First-principles data

r2SCAN+U ΔSCF, scaled to measurement run on KBe2F5 (P321, trigonal) finished: estimated energy of the first 4f–5d absorption band of Eu²⁺ = 3.10 eV
r2SCAN+U ΔSCF, scaled to measurement run on KYSiS4 (P21) finished: estimated energy of the first 4f–5d absorption band of Eu²⁺ = 3.07 eV
r2SCAN+U ΔSCF, scaled to measurement run on SrAl2S4 (P4/nbm, tetragonal) finished: estimated energy of the first 4f–5d absorption band of Eu²⁺ = 2.86 eV
r2SCAN+U ΔSCF, scaled to measurement run on perovskite KMgF3 (Pm-3m) finished: estimated energy of the first 4f–5d absorption band of Eu²⁺ = 3.84 eV
r2SCAN+U ΔSCF, scaled to measurement run on BaBr2 (Pbca) finished: estimated energy of the first 4f–5d absorption band of Eu²⁺ = 3.24 eV